Compound; Space group; System; Functional; Remark; Result
CH3CHCH2 on the (0001) surface of ruthenium; -; -; rev-vdW-DF2; -; "shortest bond from adsorbate C to surface Ru 2.16 Å; shortest bond from adsorbate H to surface Ru 2.00 Å; longest C-H bond length within the adsorbate 1.15 Å; longest C-C bond length within the adsorbate 1.51 Å"
gas-phase dissociative electron attachment e⁻ + Ir(iPr-amd)(CO) → Ir(CO)⁻ + iPr-amd; -; iPr-amd: N,N'-diisopropylacetamidinato; B2GP-PLYP-D3(BJ)//ωB97X-D3(BJ); not checked against measurements; thermochemical threshold energy at 0 K 2.48 eV
gas-phase dissociative electron attachment e⁻ + MoCl4(OiPr) → MoCl3(OiPr)⁻ + Cl; -; -; B2GP-PLYP-D3(BJ)//ωB97X-D3(BJ); not checked against measurements; thermochemical threshold energy at 0 K 0.38 eV
AlN(10-10), with one OH on each top Al and one H on each top N, after replacing 4.3 OH per nm² by Cl; -; 0.93 nm² supercell; r2SCAN+rVV10; the starting surface has a lower form; "highest occupied level of the slab's upper half (relative to vacuum) -7.42 eV; lowest unoccupied level of the slab's upper half (relative to vacuum) -2.34 eV"
(100) germanium with a 2×1 dimer reconstruction and every dimer atom singly H-terminated; -; etch step (*Ge)2(*GeH)GeH + HF(g) + H2O(g) → (*Ge)2(*GeH)GeF + H2(g) + H2O(g) (HF replacing H, with H2O as the proton's relay), cell area 1.28 nm²; r2SCAN+rVV10; its k-points omit Γ, so the gap may be too wide; "highest occupied level of the slab (before the step, relative to vacuum) -4.92 eV; lowest unoccupied level of the slab (before the step, relative to vacuum) -3.54 eV; highest occupied level of the slab (after the step, with any gaseous product gone, relative to vacuum) -5.22 eV"
gas-phase reaction Al(CH3CH(CH2)CH3)2(Me-amd) → Al(CH3CH(CH2)CH3)2 + Me-amd; -; Me-amd: N,N'-dimethylacetamidinate; a collision-limit estimate on ωB97M-V//PBE0-D3(BJ) with Lindemann falloff; not checked against measurements; log10 of an upper bound on the rate constant in s⁻¹ (300 °C, in 100 Pa of N2) -26.1
the aqueous cleavage of the Si-C bond of Si(OH)3-CH2NH2 (a cluster model of a low-k film, as made or after a plasma) by HF; -; 3 further explicit waters, etchant at 1 mol/L, associative path; ωB97M-V/SMD//B3LYP-D4; "this method missed its lab check; the change with temperature is unreliable"; "Gibbs energy barrier at 80 °C (largest rise from the reactants or any minimum reached first) 110.3 kJ/mol; log10 of the Eyring rate per bond in s⁻¹ (80 °C, 1 mol/L of etchant) -3.4"
Rh_Ni substitutional defect in amorphous Ni50Ta50; -; average over sites; RPBE on r2SCAN geometries; "not checked against measurements; a learned potential made the glass; only 2 sites gave a value"; substitution energy (against bulk Rh and bulk Ni) -0.28 eV
He–Se pair (neutral atoms, isolated); -; different orbitals for different spins, lowest state found; scalar-relativistic r2SCAN; -; "expectation value of S² (0.7 Å apart) 0.00; expectation value of S² (0.8 Å apart) 0.00; expectation value of S² (0.9 Å apart) 0.00; expectation value of S² (1 Å apart) 0.00; expectation value of S² (1.1 Å apart) 0.00; expectation value of S² (1.2 Å apart) 0.00"
the reaction Cu(P(CH3)3)(acac)* + O* → Cu(CH3C(O)CHC(CH2)O)(P(CH3)3)* + OH* on Cu(111); -; acac: acetylacetonate; rev-vdW-DF2; this method missed its lab check; activation barrier from the separately adsorbed reactants 0.44 eV
MoSi2; I4/mmm; free-standing 1.13 nm thick (110) film, slab of 5 atomic layers, ordered F adlayer (5.6 atoms/nm²) on the top surface, 300 K, transport along [1-1-1]; PBEsol on rescaled r2SCAN geometries; not checked against measurements; "ballistic conductance per width 4.32 G₀/nm; ballistic conductance per cross-sectional area 0.296 ×10¹⁵ S/m²; ratio to the bulk's ballistic conductance per area 1.90; ratio to the bulk's conductivity (at the same constant relaxation time) 1.13; ratio to the clean film's ballistic conductance (along the same crystal direction) 0.866"
C in place of N at the 180° domain wall on (21-30) in wurtzite AlN; -; an IDB* with a kink every 2½ cells, whose step moves those kinks, charge -1, one defect per 123 Å² of wall; HSE06 on r2SCAN+rVV10 geometries; not checked against measurements; barrier for the same area of wall without the defect 1.497 eV
hydrogen-passivated Si0.5Ge0.5(100)-2×1 surface (one H on each dimer atom); -; "surface Si atom (bonded to Si and 2 Ge, and to O of the adsorbate; 0.1 Å below the adsorbate-free surface's top heavy atom) beside reacted CF3COOH (turned into C2H2F3O2 (with H from the slab, on Si)), areal coverage of 0.82 per square nanometer"; r2SCAN+rVV10; "one random arrangement of the alloy; other products may be lower"; "bond length Si-Si 2.36 Å; shortest bond length Si-Ge 2.40 Å; longest bond length Si-Ge 2.44 Å; bond length Si-O (to the adsorbate) 1.68 Å"
4H-SiC; -; Mg dopant on a Si site (Mg_Si), at the k site of Si, total magnetic moment 2 μ_B for q = 0 and 1 μ_B for q = -1; DFT-r2SCAN; such energies were too low in their lab check; "vertical emission energy if radiative (electron capture at charge 0) 1.96 eV; vertical photoionization energy (electron release from charge -1) 2.37 eV; vertical emission energy if radiative (hole capture at charge -1) 0.24 eV; vertical photoionization energy (hole release from charge 0) 0.65 eV"
amorphous indium-zinc oxide (2:1 In:Zn); -; "Zn atom (neighbours O at 1.91, 1.92 and 2.02 Å; H at 1.74 Å; nearest metal In at 3.12 Å; 1.74 Å from the defect) at an O vacancy holding one H (charge -1; as H on metal; the missing O was bonded to 3 In and 1 Zn; nearest metals Zn at 1.8 Å, In at 1.8 Å, In at 2.2 Å, Zn at 2.9 Å and In at 3.2 Å)"; LAK on r2SCAN geometries; "such values missed their lab check; a learned potential made the glass; it may ionize in a larger cell; metals trap two of the electrons, and in HSE06 such forms are almost never as stable as charge +1"; "quadrupole coupling C_Q of ⁶⁷Zn -20.1 MHz; field-gradient asymmetry η 0.67"
NH3 on GaN(0001) carrying Cl at a 3:4 ratio to the top Ga atoms; -; coverage 0.95 per nm², reacted: its N on 1 Ga, Cl came loose from the slab, and in the surface 4 Ga-Cl bonds opened and 1 Ga-Cl bond formed; HSE06-D3//r2SCAN+rVV10; "not checked against measurements; the slab has an unscreened polarization field; other products may be lower"; reactive adsorption energy from the gas (negative if exothermic) -1.55 eV